First-principles data

Within HSE06 hybrid DFT, the (001) surface of Ca2BN2Cl (space group Pnma, #62) (t_film = 9.0 Å) is found to have an IP of 3.49 eV.
Within HSE06 hybrid DFT, the (100) surface of K3VO4 (space group I-42m) (5.6 Å film) is found to have an IP of 4.58 eV.